Simulation summary

LDA on r²SCAN+rVV10 geometries run on free-standing (-111) slab of monoclinic (P21/c) ZrO2 with 6 cation layers, with 2 H2O taken up on each face, doped with 1 La for Zr and 1 interstitial H per 44 Å² cell, dopants in the second cation layer (remark: the same calculation in r2SCAN+rVV10 missed its lab check) finished: segregation energy, E(La at site) − E(La at slab centre) = -0.174 eV per La
r2SCAN run on N vacancy in the near-interface region of Si3N4 on polar-face Al0.25Ga0.75N, 3.9 Å into the Al0.25Ga0.75N from interface 1, the metal face, (0001), of Al0.25Ga0.75N against Si3N4, at a site bonded to 4 Ga (remark: one site in one model; a metastable level in HSE06; the same calculation in HSE06 missed its lab check) finished: Fermi level position above the Al0.25Ga0.75N VBM where the stable charge state changes between +3 and +2 = 0.09 eV, Fermi level position above the Al0.25Ga0.75N VBM where the stable charge state changes between +2 and +1 = 0.06 eV
HSE06 run on Si on Al's site near the interface of amorphous Al2O3 on amorphous SiO2, 1.7 Å into the amorphous Al2O3 from interface 2, at a site bonded to 4 O (remark: one site in one model; includes a wider rearrangement of the stack; not converged with the cell's size; an unsure charge correction; this method missed its lab check; includes rebonding) finished: mass-weighted atomic displacement on charge capture or emission, ΔQ (+1/-1) = 19.3 amu^½ Å
PBEsol on r²SCAN geometries run on Nb4N3 [I4/mmm], vacancy-mediated magnesium diffusion, on Nb's site, paired with a vacancy of Nb (remark: the same calculation in r2SCAN missed its lab check) finished: activation energy of diffusion at a fixed vacancy concentration = 3.43 eV